DFT results

Calculations on the surface reaction RhCl(PF3)2(ads) + B(ads) → Rh(PF3)2(ads) + BCl(ads) on Rh(111) bearing 23.5 preadsorbed B per nm² (periodic surface cell of 1.57 square nanometres) with rev-vdW-DF2 (remark: this method missed its lab check on clean surfaces' barriers; the layer has a lower arrangement that the search missed; the barrier may be far too high, as the path may not begin at the reactant's lowest pose; the surface itself rearranges; the layer rearranges into a higher form than its reference, and a lower one may exist; the search may have missed a lower arrangement of the layer; the clean surface's value is doubtful; the clean surface's cell may differ in width) yield a difference in gas-referenced transition-state energy between the covered and clean surfaces (covered − clean) of -0.13 eV.
With optB88-vdW//rev-vdW-DF2, we obtain for the reaction Ir(C2H4)2(acac)* → Ir(C2H4)(acac)* + C2H4* on Ir(211) precovered with 7.7 CO per nm² (1.82 nm² cell, acac: acetylacetonate) (remark: the same calculation in rev-vdW-DF2 missed its lab check on clean surfaces' barriers; DFT didn't follow the whole path; the clean surface's value is doubtful; it binds differently on the clean surface) a difference in gas-referenced transition-state energy between the covered and clean surfaces (covered − clean) of 3.13 eV.
Calculations on the reaction (CH3)2NNH2* → CH3N(CH2)NH2* + H* on Ru(0001) precovered with 2.5 acac per nm² (1.59 nm² cell, acac: acetylacetonate) with optB88-vdW//rev-vdW-DF2 (remark: the same calculation in rev-vdW-DF2 missed its lab check on clean surfaces' barriers; the clean surface's cell may differ in width) yield a difference in gas-referenced transition-state energy between the covered and clean surfaces (covered − clean) of 0.39 eV.
With rev-vdW-DF2, we obtain for the decomposition of Ni(CH2CHCH2)2* to Ni(CH2CHCH2)(CH2CHCH)* + H* over Ni/Si-terminated NiSi(111) in the presence of coadsorbed N(CH3)2 (2.6 nm⁻²) (periodic surface cell of 1.16 square nanometres) (remark: this method missed its lab check on clean surfaces' barriers; the layer rearranges into a higher form than its reference, and a lower one may exist; it binds differently on the clean surface) a difference in gas-referenced transition-state energy between the covered and clean surfaces (covered − clean) of 1.16 eV.
With RPBE//rev-vdW-DF2, we obtain for the reaction Al(CH3)3* → Al(CH3)2* + CH3* on Al/Sc-terminated Al3Sc(111) precovered with 8.6 CH3 per nm² (1.16 nm² cell) (remark: the barrier may be too high, as the path starts above the reactants' lowest state; it binds differently on the clean surface) a difference in gas-referenced transition-state energy between the covered and clean surfaces (covered − clean) of 2.92 eV.
Calculations on MoO2Br2* dissociation to MoO2Br* + Br* on CO/Mo(321) with 7.2 CO species/nm² (periodic surface cell of 1.11 square nanometres) with RPBE//rev-vdW-DF2 (remark: the saddle has no imaginary mode on a rigid slab; the layer rearranges into a higher form than its reference, and a lower one may exist; the clean surface's value is doubtful) yield a difference in gas-referenced transition-state energy between the covered and clean surfaces (covered − clean) of 2.51 eV.
Calculations on the reaction CoH(PF3)4* → CoH(PF3)3* + PF3* on Co/Si-terminated CoSi(100) precovered with 2.6 N(CH3)2 per nm² (1.56 nm² cell) with optB88-vdW//rev-vdW-DF2 (remark: the same calculation in rev-vdW-DF2 missed its lab check on clean surfaces' barriers; only an estimate, as no saddle converged; the clean surface's value is doubtful) yield a difference in gas-referenced transition-state energy between the covered and clean surfaces (covered − clean) of 0.50 eV.
With RPBE//rev-vdW-DF2, we obtain for the elementary step SiH3Cl* → SiH3* + Cl* on the Cl-precovered (9.5 per nm²) Si-terminated NiSi2(111) surface (periodic surface cell of 1.15 square nanometres) (remark: the surface itself rearranges; the layer rearranges into a higher form than its reference, and a lower one may exist; it binds differently on the clean surface) a difference in gas-referenced transition-state energy between the covered and clean surfaces (covered − clean) of 3.42 eV.